First-principles data

DFT-PBEsol predicts that Sn_Bi in Ca2ScBiO6 [P21/c] (substituted fraction x = 1/4) has a total spin moment m_s of the cell of 1 μ_B and a maximum local spin moment of 0.118 μ_B. HISS predicts that HgAsP [P3m1] has a calculated energy gap of 0.00 eV. DFT (LDA) gives TaV2Ga [P4/mmm] (remark: doubtful: it includes the strain energy of another functional's geometry) a ΔH_f of -0.16 eV atom⁻¹. EAM (force field) predicts that Ag6Al [C2/m] (remark: without LO-TO splitting) has a highest Γ-point phonon frequency of 228 cm⁻¹. MACE-MPA-0 (machine-learned potential) predicts that Mg2ZrTiO6 [P21/c] has a ΔH_f of -3.07 eV atom⁻¹. r²SCAN+D3(BJ)-ATM gives a (11-20) slab of V3PO7 [R3m] (film thickness 12.0 Å) a magnetization M of 0.55 Bohr magnetons per atom. r²SCAN+rVV10 gives a neutral O interstitial in SrHOI [P63mc] (32-atom cell, from the pure elements) a formation energy of 0.28 eV. HSE12 gives CdHg3Mg2O6 [P1] a calculated energy gap of 1.53 eV.